crystal, space group, system, method, remark, result
ZrPtIn5, P4/mmm, "neutral In interstitial, 28-atom cell", DFT (r2SCAN), -, D(E) averaged from about 0.4 eV below to about 0.4 eV above E_F 0.452 states/eV per atom
D019 TiCo3, P63/mmc, "(0001) surface, 8.2 Å film", DFT (r2SCAN), doubtful, E_surf 2.15 J/m²